DD-PBE0 gives interstitial molecular O2 in amorphous In-Ga-Zn-O with In:Ga:Zn of 1:3:6 (at the edge of a void, where it stays an S = 1 O2 molecule at net charge 0, one O with no metal neighbor and the other attached to Zn at 2.43 Å) (remark: a learned potential made the glass; not checked against measurements, and a related check on crystals missed; one site in one model) a transition level ε(2−/0) measured down from the CBM of 0.96 eV, a transition level ε(−/0) measured down from the CBM of 1.05 eV and a transition level ε(2−/−) measured down from the CBM of 0.87 eV.

r2SCAN + Boltzmann transport with a constant mean free path predicts that YRh2Si (P63/mmc) (r2SCAN structure) (remark: this method missed its lab check; a component's sign depends on the scattering that is assumed; the bands' parts of the mean Hall coefficient nearly cancel, so unequal scattering could change even its sign; so anisotropic that a polycrystal's value can lie far from the mean) has a weak-field ordinary Hall coefficient at 295 K with the magnetic field along the a axis of 3.26 ×10⁻¹⁰ m³/C, a 295 K low-field ordinary Hall coefficient (B along c, electrons negative, holes positive) of -3.97 ×10⁻¹⁰ m³/C and an orientation-averaged normal Hall coefficient at 295 K (low field, negative for n-type conduction) of 0.851 ×10⁻¹⁰ m³/C.

r2SCAN+rVV10//rev-vdW-DF2 predicts that the reaction CH3C(CH)C(CH2)CH3* → CH3C(C)C(CH2)CH3* + H* on Ru/Si-terminated CsCl-type RuSi(110) (remark: the same calculation in rev-vdW-DF2 missed its lab check) has an Ea from the adsorbed reactant of 0.59 eV.

harmonic transition-state theory on r2SCAN+rVV10//rev-vdW-DF2 predicts that the reaction Co(cyclo[C(CHCH3)CHCHCHCH])(EtCp)* → Co(EtCp)* + cyclo[C(CHCH3)CHCHCHCH]* on Co(0001) (remark: the same calculation in rev-vdW-DF2 missed its lab check on barriers; its magnetic state may differ from rev-vdW-DF2's) has a log10 k_fwd (s⁻¹) at 200 °C of 4.4, a log10 k_fwd (s⁻¹) at 300 °C of 6.0, a log10 k_fwd (s⁻¹) at 400 °C of 7.1 and a log10 of the reverse reaction rate per site in s⁻¹ at unit coverages and 300 °C of 1.7.

r²SCAN predicts that an extra N atom in amorphous WSi2 (mean over cells, without zero-point energy) (remark: not checked against measurements; a learned potential made the glass) has a solution energy per atom at the most stable site relative to N2 gas of -0.88 eV.

r2SCAN+rVV10 gives the reaction aniline → NHPh* + H* (by N-H scission, opening one of the surface's Si-N bonds) on amorphous Si3N4 with 4.3 F and 4.3 NH per nm² (1.16 nm² cell) (remark: not checked against measurements; its edge-sharing tetrahedra may be unusually reactive; one patch of a glass that a learned potential made; the slab has a lower form) a reaction energy to the adsorbed products, relative to the separated reactants of -1.26 eV.

r2SCAN+rVV10 gives antipolar orthorhombic (Pbca) Hf0.5Zr0.5O2 doped with 6.25 cat.% Sc, charge-compensated by oxygen vacancies on 1.56% of the O sites (on a (111) polar-phase template at -1% epitaxial strain, in its own energetically favored orientation, one Hf15Zr15Sc2O63 quasirandom configuration) an effective coordination of O atoms of 3.4 and a mean bond distance of O to its bonded neighbours of 2.130 Å.

PBEsol on rescaled r2SCAN geometries predicts that (0001) cleavage with H occupying interstitial sites on the fracture plane in silicon carbide (SiC) (#186) (4H polytype, H coverage 24.4 nm⁻² (2 per primitive surface cell), charge-neutral cell, cleaved between atomic planes spaced 1.89 Å apart, one face Si-terminated and the other C-terminated) (remark: not checked against measurements; may depend on the slab's thickness; the guests by themselves already part the crystal) has a relaxed ΔW_sep per H atom (bulk-to-surface E_seg, negative if embrittling) of -1.88 eV, a relative change in relaxed work of separation with respect to the pure crystal of -99.0 % and a relaxed work of separation W_sep (both surfaces combined) of 0.074 J m⁻².

PBEsol gives the Σ3 (110) twist grain boundary in diamond-cubic C (remark: from thin grains and few k-points, so it can be tenths of an eV off) a highest occupied state energy referenced to the bulk valence-band maximum of -0.11 eV and a lowest empty level referenced to the bulk CBM of -0.09 eV.

r2SCAN+rVV10 gives an unsupported (101) nanosheet comprising 8 cationic layers of orthorhombic Pca21-ZrO2 (polarization along c, fluorine substituted for oxygen 2:1 on both surfaces, 3 O replaced per surface per 37 Å² cell) (remark: not checked against measurements; it may have no barrier to the lower form; only metastable; the k-mesh can miss a band edge) an ionization potential E_vac − E_VBM at the positively polarized surface of 8.65 eV, an IE of the P⁻ face of 9.69 eV, an electron affinity χ of the positively poled surface of 4.91 eV, an electron affinity (negative polarization face) of 5.95 eV and a calculated band gap (counting any surface states) of 3.7 eV.

ωB97M(2)//PBE0-D3(BJ) predicts that the gas-phase reaction MoCl4(NCMe)2 + SiH4 → MoHCl3(NCMe)2 + SiH3Cl (NCMe: acetonitrile) (remark: not checked against measurements) has a ΔrH(298 K) of 28.5 kJ/mol.

LAK on r2SCAN geometries predicts that a Ga atom (bonded to 6 O at 1.93 to 2.24 Å) in glassy Ga2O3 (pristine structure from quench run 2) (remark: such values missed their lab check; a learned potential made the glass) has a gallium-71 quadrupolar coupling C_Q of -10.2 MHz.

r2SCAN+rVV10 gives antipolar orthorhombic (Pbca) ZrO2 with Ti on 25% of the cation sites (stress-free, one quasi-random Zr24Ti8O64 cell) a cell volume normalized per cation site of 32.17 Å³.

RPBE gives the Si-terminated CoSi2(111)/Ti(0001) coincidence interface containing interstitial H (1 solute per 0.86 nm², 7:12 surface unit cell match, twist angle 10.9°, Ti strain -2.2% and -2.2%) (remark: not checked against measurements; an idealized interface, with no sites tried inside the Ti; the partner has distorted; the interface was relaxed in a higher electronic state) an E_seg at the most stable site, relative to a bulk CoSi2 interstitial site (negative = bound) of -1.59 eV.

r2SCAN+rVV10 gives wurtzite-type AlN with scandium substituted on 27.1% of the cation sites (fully relaxed, one Al35Sc13N48 SQS, uniform switching through the layered hexagonal (P6_3/mmc) structure) (remark: this method missed its lab check; real films switch at far lower fields) an intrinsic coercive field for forward switching, from the steepest slope of the energy path of 16.1 MV/cm and an ideal coercive field from the steepest point of the switching energy profile, backward of 15.6 MV/cm.

LDA on r2SCAN+rVV10 geometries gives an orthorhombic (Pca2_1) Hf0.5Zr0.5O2(001) ferroelectric capacitor with Mo(110) electrodes at zero bias (8 cation planes thick, ordered alloy, bcc Mo strained to fit the film, abrupt single-domain model, polarization counted from cubic fluorite, with 1/2 O removed and 1/2 F added for each outermost cation at its top interface) (remark: not checked against measurements) a difference in electron barrier height averaged over both contacts (upward minus downward polarisation) of 0.08 eV and an up-polarity energy with respect to down polarity of -0.15 J m⁻².